Simulation summary

Task: estimate the r²SCAN+rVV10 result for interstitial W in Bi3SbTe6 (R-3m) (an ordered alloy) (remark: this charge state isn't settled).
Answer: Bader charge on W for defect charge state q = +1 0.68 e and Bader charge on W for defect charge state q = 0 0.60 e